First-principles data

InGa2PSbAs (space group No. 1)
functional: WC
remark: doubtful: it includes the strain energy of another functional's geometry
energy of mixing from InGa2PAs2 and InGa2PSb2 in the Imm2 structure: 9.374 meV/atom

In2Ga4P2Sb3As (space group P1)
functional: DFT-PBEsol
energy of mixing from InGa2PAs2 and InGa2PSb2 in the Imm2 structure: 7.822 meV/atom